Computed values

At the PBEsol ΔSCF on r²SCAN+rVV10 geometries level, a surface Ru atom (bonded to 2 H and 9 Ru; level with the adsorbate-free surface's top heavy atom; one of 3 alike) beside reacted SiMe3(NEt2) (turned into C7H20NSi (with H from the slab, with no bond to the surface)) on H/Ru(0001) (1 ML, fcc hollow) (surface concentration Γ = 0.99 nm⁻²) (remark: its lab check passed, but had no case like this; other products may be lower) shows an E<sub>B</sub>(Ru 3d5/2) (E<sub>F</sub> = 0, calibrated to one experimental line) of 279.72 eV and a XPS chemical shift of Ru 3d5/2 from the substrate component of -0.27 eV.

At the PBEsol ΔSCF on r²SCAN+rVV10 geometries level, a surface Ru atom (bonded to 6 Al and 4 Ru, and to Sn of the adsorbate; level with the adsorbate-free surface's top heavy atom) beside reacted Sn(NMe2)4 (split into C6H18N3Sn (on Al and Ru) and C2H6N (on Al and Ru)) on clean RuAl(110) (surface concentration Γ = 1.00 nm⁻²) (remark: its lab check passed, but had no case like this; its calibration, in a metal, may not carry over; other products may be lower) shows an E<sub>B</sub>(Ru 3d5/2) (E<sub>F</sub> = 0, calibrated to one experimental line) of 278.79 eV.